Formula & System & Theory & Remark & Transition level above valence band of monolayer WS2 (+1/0) [eV] \\
\hline
near-interface hydrogen interstitial in a-HfO2/ML-WS2 & site 0.4 Å deep in the WS2 monolayer from interface 1, bound to 1 O (charge +1) or to 1 Hf (charge -1) & TASK & one site in one model; one charge is only metastable; the same calculation in HSE06 missed its lab check & 3.88 \\